crystal & symmetry & theory & remark & m$_{e}$* [m₀] \\
\hline
Cs4TlI3Cl2 & P1 & r2SCAN+SOC & doubtful & 1.73 \\
MgGeO2 & P63mc & MVS & - & 0.53 \\
CsRbZn$_{2}$P$_{2}$ & #164 & vdW-DF3-opt2 & - & 0.37 \\
Mg$_{2}$Be$_{4}$S$_{3}$Se$_{3}$ & #156 & PBEsol+D3(BJ) & - & 0.61 \\